Calculated properties

PBE+U predicts that the iron fluoride FeF3 (space group #155) has a maximum atomic magnetic moment μ_max of 3.99 μ_B, a J_s of 0.19 T and a lowest energy among non-FM spin configurations, referenced to FM of -154 meV per magnetic atom. In the lab, FeF3 (R-3c) shows a saturation magnetisation of 0.004 T (300 K, weak net moment of antiferromagnet). In the lab, FeF3 (pyrochlore, Fd-3m) shows an ordered moment of 3.32 μB (for Fe, neutron diffraction).

r2SCAN meta-GGA gives the sodium manganese hydride Na4MnH6 (space group #229) a maximum atomic magnetic moment μ_max of 0.83 μ_B, a J_s of 0.00 T and a lowest energy among non-FM spin configurations, referenced to FM of -2 meV per magnetic atom.